Calculated properties

Task: estimate the RPBE result for Fe₃Co₆InAl₂ (#71) (biaxial ε∥ = -3.6%, (001) plane).
Answer: density of states within about 0.4 eV of the Fermi energy 0.419 states/eV per atom, spin polarisation in the vicinity of the Fermi level -0.68 % and largest local magnetic moment (spin contribution) 2.780 μ_B